We ran transition-state theory on r²SCAN+rVV10 with PBEsol's prefactor on a single ruthenium adatom at the B-type step edge, with its triangular microfacet, on platinum (111) (remark: this method missed its lab check on barriers; the slab's magnetism may be an artefact) and found that its rate per path of descending the step by a hop (25 °C) is 20 s⁻¹, its rate per path of descending the step by a hop (100 °C) is 3500 s⁻¹, its rate per path of descending the step by a hop (250 °C) is 1.3e+06 s⁻¹ and its rate per path of descending the step by a hop (400 °C) is 3.5e+07 s⁻¹. We ran HSE06 hybrid DFT on F on C's site in C (Fd-3m) (net spin 0 μB at charge +1 and 1 μB at charge 0) and found that its mass-weighted displacement ΔQ between the charge states (+1/0) is 0.72 amu^½ Å and its largest displacement of an atom between the charge states (+1/0) is 0.15 Å. We ran r²SCAN ΔSCF on r²SCAN+rVV10 geometries on a surface Ru atom (bonded to 9 Ru, and to N of the adsorbate; level with the adsorbate-free surface's top heavy atom) beside intact adsorbed imidazole on bare Ru(0001) (coverage 0.99 per nm²) (remark: its lab check passed, but had no case like this) and found that its core-level Ru 3d5/2 binding energy (from the Fermi level, calibrated to one measured line) is 279.84 eV, its core-level Ru 3d5/2 binding-energy shift (relative to the substrate's own line) is -0.15 eV, its initial-state part of the Ru 3d5/2 shift (relative to the substrate's own line) is -0.14 eV and its final-state (screening) part of the Ru 3d5/2 shift (relative to the substrate's own line) is -0.01 eV. We ran ωB97X-D3(BJ) on the ligand redistribution IrCl(CO)3(g) + AlH3(g) → IrH(CO)3(g) + AlH2Cl(g) and found that its Ir-H distance (new bond in the first product) is 1.65 Å, its Ir-H Mayer bond order (new bond in the first product) is 0.78, its Hirshfeld charge on the Ir in the first product is -0.10 e, its Al-Cl distance (new bond in the second product) is 2.10 Å, its Al-Cl Mayer bond order (new bond in the second product) is 1.18 and its Hirshfeld charge on the Al in the second product is 0.52 e. When the TS of the oxidative addition Co(CH2CHCH2)(CO)2(g) + SiH4(g) → CoH(CH2CHCH2)(SiH3)(CO)2(g) (along the singlet reaction coordinate) is calculated with ωB97X-D3(BJ), the Si-H distance (breaking bond) is 1.72 Å, the Si-H Mayer bond order (breaking bond) is 0.45, the Co-Si distance (forming bond) is 2.34 Å, the Co-Si Mayer bond order (forming bond) is 0.63, the Co-H distance (forming bond) is 1.51 Å and the Co-H Mayer bond order (forming bond) is 0.47. When polar orthorhombic (Pca21) Hf0.5Zr0.5O2 with Gd on 3.12% of the cation sites and Ta on 3.12% of the cation sites (stress-free, one quasi-random Hf15Zr15GdTaO64 cell, single domain, axis 1 the long one and 3 along the polarization as counted from fluorite) is calculated with HSE06 hybrid DFT (remark: not checked against measurements), the piezoelectric constant e33 is -1.41 C/m², the piezoelectric constant e31 is -2.11 C/m², the piezoelectric constant e32 is -1.62 C/m², the piezoelectric constant e15 is -0.34 C/m² and the piezoelectric constant e24 is 0.60 C/m². We ran DFT-LDA on P42/nmc-phase ZrO2 whose cation sites are 18.8% Al and whose O sites are 4.69% vacant, the vacancies compensating the dopant (fully relaxed, single Zr26Al6O61 SQS) (remark: the same calculation in r2SCAN+rVV10 missed its lab check; the tetragonal cell is distorted, and is tetragonal only on average) and found that its mean static permittivity (at fixed strain) is 25.3, its lowest principal static permittivity (at fixed strain) is 20.8, its middle principal static permittivity (at fixed strain) is 27.1 and its highest principal static permittivity (at fixed strain) is 28.1. We ran PBEsol on HSE06 geometries on a vacancy of Al in alpha-Al2O3 (R-3c) (charge -1, spin 1, about C1 symmetry, nucleus: Al with 6 O at 1.84 to 1.99 Å, 1.87 Å from the atom with the most spin, mean of 2 alike) and found that its quadrupole coupling eQVzz/h of ²⁷Al is -1.94 MHz and its net spin on the atom (in its Voronoi cell) is -0.003 electrons.